DFT results

formula	symmetry	functional	N(E) within ~0.2 eV of E$_F$ [states/eV per atom]
V4Pd2AlBi	Cm	DFT-PBEsol	1.004